Simulation summary

Within HSE06 on r²SCAN+rVV10 geometries, polar orthorhombic (Pca21) Hf0.5Zr0.5O2 with S on 3.12% of the anion sites (cell relaxed to zero stress, single Hf₁₆Zr₁₆O₆₂S₂ SQS, all units switched together through Pbcm, oxygen penetrating the cation planes) (remark: not checked against measurements) is found to have a ferroelectric switching barrier of 127.0 meV per formula unit. Within HSE06 on r²SCAN+rVV10 geometries, Hf₀.₅Zr₀.₅O₂ (polar orthorhombic, Pca2_1) co-doped with Al on 6.25% and Ce on 3.12% of cation sites, with charge-compensating vacancies on 1.56% of the O sublattice (cell relaxed to zero stress, single Zr₁₅Hf₁₄Al₂CeO₆₃ SQS, lowest-energy polarization inversion path found with no imposed uniformity, 32 f.u.) (remark: not checked against measurements) is found to have a ferroelectric switching barrier of 19.3 meV per formula unit. Within HSE06 on r²SCAN+rVV10 geometries, wurtzite AlN with Ga on 50% of the cation sites (stress-free, one quasi-random Al24Ga24N48 cell, lowest unconstrained path found for polarization reversal in 48 formula units) (remark: not checked against measurements) is found to have a ferroelectric switching barrier of 100.8 meV per formula unit. Within r²SCAN+rVV10, wurtzite Al0.75Sc0.25N with B on 12.5% of the cation sites (stress-free, one quasi-random Al30Sc12B6N48 cell, lowest unconstrained path found for polarization reversal in 48 formula units) (remark: not checked against measurements) is found to have a ferroelectric switching barrier of 44.5 meV per formula unit. Within HSE06 on r²SCAN+rVV10 geometries, Hf₀.₅Zr₀.₅O₂ in space group Pca2₁ (No. 29) ((111)-oriented film at +1% epitaxial strain, biaxial, one Hf₁₆Zr₁₆O₆₄ special quasirandom structure, uniform switching through the Pbcm phase, oxygen ions passing through the cation planes) (remark: not checked against measurements) is found to have a ferroelectric switching barrier of 189.9 meV per formula unit. polar orthorhombic (Pca21) ZrO₂ with Sr on 3.12% of the cation sites and compensating vacancies on 1.56% of the O sites ((111) film, +3% biaxial strain, Zr₃₁SrO₆₃ SQS cell, homogeneous polarization switching with polar and spacer layers interchanged) was studied in DFT-PBEsol (remark: not checked against measurements), where its ferroelectric switching barrier equals 16.3 meV per formula unit, its end-point energy difference of the switching path (final minus initial) at fixed dopant arrangement equals 8.4 meV per formula unit and its Ps along c (ΔP/2) equals 39.8 μC cm⁻². Within HSE06 on r²SCAN+rVV10 geometries, polar orthorhombic (Pca21) Hf₀.₅Zr₀.₅O₂ with Y on 6.25% of the cation sites and compensating vacancies on 1.56% of the O sites ((111)-oriented film at 0% epitaxial strain, biaxial, one Hf₁₅Zr₁₅Y₂O₆₃ special quasirandom structure, uniform switching through the Pbcm phase, oxygen ions passing through the cation planes) (remark: not checked against measurements) is found to have a ferroelectric switching barrier of 176.4 meV per formula unit. Within DFT-PBEsol, wurtzite Al0.67Sc0.33N with Zn on 4.17% of the cation sites and Ti on 4.17% of the cation sites (stress-free, one quasi-random Al28Sc16Ti2Zn2N48 cell, uniform polarization reversal through the layered hexagonal structure) (remark: not checked against measurements; probably an upper bound) is found to have a ferroelectric switching barrier of 34.7 meV per formula unit. polar orthorhombic HfO₂ (space group 29) with a cation-site Si fraction of 6.25% (all stresses relaxed to zero, one SQS model Hf₃₀Si₂O₆₄, homogeneous (not domain-wall) switching with polar and spacer layers swapped) was studied in DFT-r2SCAN (remark: not checked against measurements), where its ferroelectric switching barrier equals 20.9 meV per formula unit, its end-point energy difference of the switching path (final minus initial) at fixed dopant arrangement equals -3.2 meV per formula unit and its Ps along c (ΔP/2) equals 38.1 μC cm⁻². Within DFT (LDA), B-doped wurtzite AlN with B on 16.7% of cation sites ((0001) film, +2% biaxial strain, Al₄₀B₈N₄₈ SQS cell, homogeneous polarization switching via the h-BN-like structure) (remark: not checked against measurements) is found to have a ferroelectric switching barrier of 284.9 meV per formula unit and an end-point energy difference of the switching path (final minus initial) at fixed dopant arrangement of 1.5 meV per formula unit. Within HSE06 on r²SCAN+rVV10 geometries, wurtzite Al0.83Sc0.17N with Ga on 8.33% of the cation sites (stress-free, one quasi-random Al36Sc8Ga4N48 cell, lowest unconstrained path found for polarization reversal in 48 formula units) (remark: not checked against measurements) is found to have a ferroelectric switching barrier of 74.9 meV per formula unit. Within DFT-PBEsol, polar orthorhombic (Pca21) HfO2 with Ca on 3.12% of the cation sites and compensating vacancies on 1.56% of the O sites ((001) film at -3% biaxial strain, one quasi-random Hf31CaO63 cell, uniform polarization reversal through the tetragonal structure) (remark: not checked against measurements) is found to have a ferroelectric switching barrier of 67.0 meV per formula unit, an end-point energy difference of the switching path (final minus initial) at fixed dopant arrangement of 22.3 meV per formula unit and a Ps along c (ΔP/2) of 58.2 μC cm⁻². polar orthorhombic (Pca21) Hf0.5Zr0.5O2 with La on 3.12% of the cation sites and Ta on 3.12% of the cation sites (stress-free, one quasi-random Hf15Zr15LaTaO64 cell, uniform polarization reversal with oxygen crossing the cation planes, through Pbcm) was studied in r²SCAN+rVV10 (remark: not checked against measurements), where its ferroelectric switching barrier equals 142.9 meV per formula unit, its end-point energy difference of the switching path (final minus initial) at fixed dopant arrangement equals 0.7 meV per formula unit and its Ps along c (ΔP/2) equals 67.5 μC cm⁻². La-doped wurtzite AlN with La on 16.7% of cation sites ((0001) film, -1% biaxial strain, Al₄₀La₈N₄₈ SQS cell, homogeneous polarization switching via the h-BN-like structure) was studied in r²SCAN+rVV10 (remark: not checked against measurements), where its ferroelectric switching barrier equals 468.1 meV per formula unit, its end-point energy difference of the switching path (final minus initial) at fixed dopant arrangement equals 11.2 meV per formula unit and its Ps along c (ΔP/2) equals 126.7 μC cm⁻². HfO₂ (polar orthorhombic, Pca2_1) co-doped with Y on 12.5% and Ge on 6.25% of cation sites, with charge-compensating vacancies on 3.12% of the O sublattice (all stresses relaxed to zero, one SQS model Hf₂₆Y₄Ge₂O₆₂, homogeneous (not domain-wall) switching with polar and spacer layers swapped) was studied in DFT-PBEsol (remark: not checked against measurements), where its ferroelectric switching barrier equals 37.8 meV per formula unit, its end-point energy difference of the switching path (final minus initial) at fixed dopant arrangement equals 16.7 meV per formula unit and its Ps along c (ΔP/2) equals 41.8 μC cm⁻². Lu-doped wurtzite Al₀.₈₃Sc₀.₁₇N with Lu on 4.17% of cation sites (fully relaxed, one Al₃₈Sc₈Lu₂N₄₈ SQS, uniform switching through the layered hexagonal (P6_3/mmc) structure) was studied in DFT-r2SCAN (remark: not checked against measurements), where its ferroelectric switching barrier equals 161.5 meV per formula unit, its end-point energy difference of the switching path (final minus initial) at fixed dopant arrangement equals 1.0 meV per formula unit and its Ps along c (ΔP/2) equals 121.0 μC cm⁻². wurtzite GaN co-doped with Ca (8.33% of cation sites) and Ti (8.33% of cation sites) (fully relaxed, one Ga₄₀Ca₄Ti₄N₄₈ SQS, uniform switching through the layered hexagonal (P6_3/mmc) structure) was studied in DFT-r2SCAN (remark: not checked against measurements), where its ferroelectric switching barrier equals 359.5 meV per formula unit, its end-point energy difference of the switching path (final minus initial) at fixed dopant arrangement equals 8.8 meV per formula unit and its Ps along c (ΔP/2) equals 127.3 μC cm⁻². Pca2₁ HfO₂ with an uncompensated oxygen-vacancy concentration of 3.12% of the O sublattice ((111) film at -2% biaxial strain, Hf32O62 cell, uniform polarization reversal with the polar and spacer layers swapping roles) was studied in DFT-r2SCAN (remark: not checked against measurements), where its ferroelectric switching barrier equals 64.0 meV per formula unit, its end-point energy difference of the switching path (final minus initial) at fixed dopant arrangement equals 12.5 meV per formula unit and its Ps along c (ΔP/2) equals 56.8 μC cm⁻². ZrO₂ (polar orthorhombic, Pca2_1) co-doped with Y on 6.25% and Ce on 3.12% of cation sites, with charge-compensating vacancies on 1.56% of the O sublattice (unstressed, one Zr₂₉Y₂CeO₆₃ SQS, uniform polarization inversion, polar → tetragonal → reversed polar) was studied in r²SCAN+rVV10 (remark: not checked against measurements), where its ferroelectric switching barrier equals 31.9 meV per formula unit, its end-point energy difference of the switching path (final minus initial) at fixed dopant arrangement equals 23.2 meV per formula unit and its Ps along c (ΔP/2) equals 45.4 μC cm⁻². Within DFT (LDA), wurtzite GaN with Sc on 33.3% of the cation sites ((0001) film at +1% biaxial strain, one quasi-random Ga32Sc16N48 cell, lowest unconstrained path found for polarization reversal in 48 formula units) (remark: not checked against measurements) is found to have a ferroelectric switching barrier of 78.7 meV per formula unit. Within DFT-r2SCAN, HfO₂ in space group Pca2₁ (No. 29) ((101) orientation, +1% biaxial strain, uniform P reversal, polar ↔ spacer layer exchange) (remark: not checked against measurements) is found to have a ferroelectric switching barrier of 57.4 meV per formula unit and a Ps along c (ΔP/2) of 49.7 μC cm⁻². Within HSE06 on r²SCAN+rVV10 geometries, polar orthorhombic (Pca21) HfO₂ with Gd on 6.25% of the cation sites and compensating vacancies on 1.56% of the O sites (all stresses relaxed to zero, one SQS model Hf₃₀Gd₂O₆₃, homogeneous (not domain-wall) switching with polar and spacer layers swapped) (remark: not checked against measurements; may be too low, as this method's own top may lie elsewhere; another path to the same state is lower) is found to have a ferroelectric switching barrier of 51.2 meV per formula unit. wurtzite AlN with compensating vacancies on 4.17% of the cation sites and compensating vacancies on 4.17% of the N sites (stress-free, Al46N46 cell, lowest unconstrained path found for polarization reversal in 48 formula units) was studied in DFT-PBEsol (remark: not checked against measurements), where its ferroelectric switching barrier equals 52.0 meV per formula unit. polar orthorhombic (Pca21) HfO₂ with Ba on 3.12% of the cation sites and compensating vacancies on 1.56% of the O sites ((001)-oriented film at +1% epitaxial strain, biaxial, one Hf₃₁BaO₆₃ special quasirandom structure, uniform switching through the Pbcm phase, oxygen ions passing through the cation planes) was studied in r²SCAN+rVV10 (remark: not checked against measurements), where its ferroelectric switching barrier equals 162.3 meV per formula unit, its end-point energy difference of the switching path (final minus initial) at fixed dopant arrangement equals -0.1 meV per formula unit and its Ps along c (ΔP/2) equals 66.2 μC cm⁻². Y-doped wurtzite AlN with Y on 16.7% of cation sites ((0001) film, +3% biaxial strain, one Al₄₀Y₈N₄₈ SQS, lowest-barrier unconstrained switching path found, 48 f.u.) was studied in DFT-r2SCAN (remark: not checked against measurements), where its ferroelectric switching barrier equals 51.6 meV per formula unit. polar orthorhombic ZrO₂ (space group 29) with a cation-site Ge fraction of 6.25% ((001) film, 0% biaxial strain, Zr₃₀Ge₂O₆₄ SQS cell, homogeneous polarization switching with polar and spacer layers interchanged) was studied in r²SCAN+rVV10 (remark: not checked against measurements), where its ferroelectric switching barrier equals 15.8 meV per formula unit, its end-point energy difference of the switching path (final minus initial) at fixed dopant arrangement equals 0.0 meV per formula unit and its Ps along c (ΔP/2) equals 42.9 μC cm⁻². Sc-doped wurtzite AlN with Sc on 8.33% of cation sites ((0001) film, -2% biaxial strain, one Al₄₄Sc₄N₄₈ SQS, lowest-barrier unconstrained switching path found, 48 f.u.) was studied in DFT-r2SCAN (remark: not checked against measurements), where its ferroelectric switching barrier equals 82.6 meV per formula unit. cation-codoped polar orthorhombic ZrO₂ containing Gd (3.12% of cation sites) and Nb (3.12% of cation sites) (cell relaxed to zero stress, single Zr₃₀GdNbO₆₄ SQS, lowest-energy polarization inversion path found with no imposed uniformity, 32 f.u.) was studied in r²SCAN+rVV10 (remark: not checked against measurements), where its ferroelectric switching barrier equals 31.7 meV per formula unit. Within DFT-r2SCAN, polar orthorhombic (Pca21) HfO2 with uncompensated vacancies on 1.56% of the O sites ((111) film at +2% biaxial strain, Hf32O63 cell, uniform polarization reversal through the tetragonal structure) (remark: not checked against measurements) is found to have a ferroelectric switching barrier of 61.7 meV per formula unit, an end-point energy difference of the switching path (final minus initial) at fixed dopant arrangement of 2.3 meV per formula unit and a Ps along c (ΔP/2) of 47.0 μC cm⁻². polar orthorhombic (Pca21) HfO₂ with Sc on 18.8% of the cation sites and compensating vacancies on 4.69% of the O sites (cell relaxed to zero stress, single Hf₂₆Sc₆O₆₁ SQS, lowest-energy polarization inversion path found with no imposed uniformity, 32 f.u.) was studied in r²SCAN+rVV10 (remark: not checked against measurements; the polar phase is strongly distorted; a more distorted form of the stress-free polar phase is lower), where its ferroelectric switching barrier equals 46.9 meV per formula unit. Within DFT (LDA), cation-codoped polar orthorhombic Hf₀.₅Zr₀.₅O₂ containing Lu (6.25% of cation sites) and Ta (6.25% of cation sites) (cell relaxed to zero stress, single Hf₁₄Zr₁₄Lu₂Ta₂O₆₄ SQS, all units switched together through Pbcm, oxygen penetrating the cation planes) (remark: not checked against measurements) is found to have a ferroelectric switching barrier of 146.8 meV per formula unit, an end-point energy difference of the switching path (final minus initial) at fixed dopant arrangement of 0.0 meV per formula unit and a Ps along c (ΔP/2) of 66.7 μC cm⁻². wurtzite AlN with Gd on 33.3% of the cation sites ((0001) film at -2% biaxial strain, one quasi-random Al32Gd16N48 cell, lowest unconstrained path found for polarization reversal in 48 formula units) was studied in HSE06 on r²SCAN+rVV10 geometries (remark: not checked against measurements), where its ferroelectric switching barrier equals 13.6 meV per formula unit.